Crystal & Case & Functional & Remark & Oxygen-17 quadrupolar coupling C_Q [MHz] \\
\hline
a-InGaZnO$_4$ obtained at a quenching rate of 270 K ps⁻¹ & O atom (bonded to 1 In and 2 Zn; to 1 In and 3 Zn without the defect; 2.11 Å from the defect) at an O vacancy (charge +2; the missing O was bonded to 1 In, 1 Ga and 2 Zn; nearest metals In at 2.2 Å, Ga at 2.4 Å, Zn at 2.4 Å, Zn at 2.5 Å and In at 3.6 Å) & HSE06 on r²SCAN geometries & such values missed their lab check; a learned potential made the glass & 5.21 \\